{"compound": "wurtzite CdTe", "system": "+3% biaxial strain in (0001), no Poisson relaxation", "method": "Stillinger-Weber (force field)", "lowest zone-center optical phonon frequency (negative if imaginary) [cm⁻¹]": 47.07}
{"compound": "ThSbTe", "space_group": "P4/nmm", "method": "SevenNet-0 (machine-learned potential)", "lowest zone-center optical phonon frequency (negative if imaginary) [cm⁻¹]": 40.77}
{"compound": "alpha-LiAlO2", "space_group": "R-3m", "system": "+2.4% uniaxial strain along [1-100]", "method": "rigid-ion Morse (force field)", "lowest zone-center optical phonon frequency (negative if imaginary) [cm⁻¹]": 269.9}
{"compound": "NbAs", "space_group": "I4₁md", "method": "PBEsol", "lowest zone-center optical phonon frequency (negative if imaginary) [cm⁻¹]": 149.9}